Computed values

crystal & symmetry & case & functional & remark & result \\
\hline
hexagonal NiIrSi & P6$_{3}$/mmc & - & PBEsol & - & DOS at the Fermi level 0.563 states/eV per atom \\
hafnium diselenide (HfSe$_{2}$) & - & 2D form, -0.8% biaxial strain in its plane & LDA & - & frequency of the lowest Γ-point optical mode (negative values denote imaginary frequencies) 95.09 cm-1 \\
CaAl2Si2-type Mg$_{2}$BaAs$_{2}$ & P-3m1 & - & PBE & - & theoretical density 4.074 g/cc; average nearest-neighbor distance ⟨d$_{NN}$⟩ 2.850 Å; unit cell dimension a 4.512 Å; length of lattice vector c 7.765 Å; average Ba-site bond length (6 nearest neighbors) 3.354 Å \\
tetragonal ordered AlP$_{0.6}$As$_{0.4}$ & I-4m2 & - & GFN1-xTB (tight binding) & - & bulk elastic modulus 69 GPa \\
Pb4SSeTe2 & Pmm2 & +0.8% biaxial strain in the (010) plane & r²SCAN & - & harmonic mean of the directional hole effective masses 0.130 m0 \\
orthorhombic ordered WS$_{0.5}$Se$_{1.5}$ & Pmn2$_{1}$ & - & HSE06@PBE & - & computed energy band gap 1.4 eV \\
FeGa$_{2}$Li$_{3}$S$_{6}$ & - & 2D form & PBE & not the ground state & computed energy band gap 0.3 eV \\
hexagonal ReMoS$_{3}$Se & P-6m2 & +2% biaxial strain in the (0001) plane & PBE & - & DOS within ~0.4 eV of E$_{F}$ 0.471 states/eV per atom \\
monoclinic ordered In$_{0.75}$Al$_{0.25}$N & Pm & -2.25% uniaxial strain along [010] & PET-MAD-S 1.6 (machine-learned potential) & - & strain energy 4.465 meV per atom; uniaxial stress (tension positive) -4.493 GPa \\
GaAlNP & Pmc21 & -1.5% biaxial strain in the (001) plane & PBEsol & - & unit cell dimension a 3.453 Å; b-axis lattice constant 5.947 Å; length of lattice vector c 5.729 Å; theoretical density 3.999 g/cc; average nearest-neighbor distance ⟨d$_{NN}$⟩ 2.028 Å; shortest Al nearest-neighbour distance 1.894 Å \\
FeCuCl$_{4}$ & - & 2D form, +1% biaxial strain in its plane & WC & - & DOS within ~0.2 eV of E$_{F}$ 0.530 states/eV per atom; spin polarisation near the Fermi level -96.11 %; largest local spin magnetic moment μ$_{spin}$ 3.702 μ_B \\
orthorhombic NiCoMn$_{2}$ & Pmmm & - & PBEsol & - & DOS within ~0.4 eV of E$_{F}$ 1.271 states/eV per atom; largest local spin magnetic moment μ$_{spin}$ 2.141 μ_B \\
C14 HfFe2 & P63/mmc & +0.75% uniaxial strain along [0001] & PBE & doubtful & DOS within ~0.4 eV of E$_{F}$ 0.869 states/eV per atom \\
triclinic BiLi$_{2}$AsF$_{12}$ & P-1 & - & PBE & - & formation energy per atom -2.3 eV atom⁻¹ \\
monoclinic ScInO$_{3}$ & C2/m & at 5 GPa & HSEsol & - & computed energy band gap 4.7 eV \\
indium(III) iodide (InI$_{3}$) & - & 2D form & HSE06+D3(BJ) & - & computed smallest valence-to-conduction band gap at the same k-point 2.859 eV \\